DFT results

According to PET-OMAD-S (machine-learned potential), a lanthanum substitutional on yttrium (La_Y) in YScAuGa in No. 215 (1 of 8 replaced) has a substitutional energy of 0.31 eV.

At the GGA-PBE level, Pt substituting for Ru in hcp Ru in P63/mmc (1 in 36) shows a substitutional energy of -0.03 eV.

According to PET-MAD-S 1.6 (machine-learned potential), Rb substituting for K in K2WCl6 in Fm-3m (1 in 8) has a substitutional energy of -0.17 eV.

According to PET-MAD-S 1.6 (machine-learned potential), a chlorine substitutional on sulfur (Cl_S) in TiSSe in No. 164 (1 of 8 replaced) (remark: doubtful: it includes the strain energy of another functional's geometry) has a substitutional energy of -0.78 eV.